First-principles data

crystal & symmetry & system & functional & result \\
\hline
Al11 Ni2 Ta1 Ti2 & #99 & (100) biaxial strain, ε$_∥$ = +3%, ε$_⊥$ = 0 & GGA-PBE & mean distance to the closest neighbouring atom 2.738 Å; minimum first-shell coordination distance d$_{min}$ of Ni 2.572 Å; longest Ni–X distance (X = first-shell neighbor) 2.995 Å \\
ScVIr6B & F-43m & on the lattice of ScNbIr6B & GGA-PBE & mean distance to the closest neighbouring atom 2.255 Å; average of the 12 shortest interatomic distances from the V site 2.843 Å \\